Calculated properties

Compound	Space group	Functional	Remark	Result
CaHgCdF6	P42nm	r2SCAN	-	energy above hull 64 meV/atom; cohesive energy 3.71 eV/atom; density 5.41 g/cm³; formation energy with spin-orbit coupling -2.712 eV/atom
RbNaNpCl₅	C2/c	r2SCAN+rVV10	-	energy above hull 100 meV/atom; cohesive energy 3.98 eV/atom; density 3.35 g/cm³; formation energy with spin-orbit coupling -2.270 eV/atom
Ba₈Au₃N	C222	r2SCAN	-	nearest neighbours (Ba–N) 2.81 Å; nearest neighbours (Ba–Au) 3.24 Å
YIr3P	I4mm	r2SCAN	metallic, and in good metals electrons carry most of the heat	electronic thermal conductivity by Wiedemann Franz at 300 K 22 W/(m K); bulk over shear modulus 2.73; longitudinal sound speed 4.90 km/s; transverse sound speed 2.43 km/s; mean sound speed 2.73 km/s; Debye temperature 319 K; minimum lattice thermal conductivity 0.84 W/(m K)